Q: What does GAM give for tetragonal Pd5YMg2 [I4/mmm, no. 139]?
A: The DOS within ~0.4 eV of EF is 0.356 states/eV per atom.

Task: estimate the PBEsol result for a (010)-oriented surface of monoclinic Ni3Te2Se4 [C2/m, no. 12] (3.7 Å film).
Answer: DOS within ~0.2 eV of EF 0.778 states/eV per atom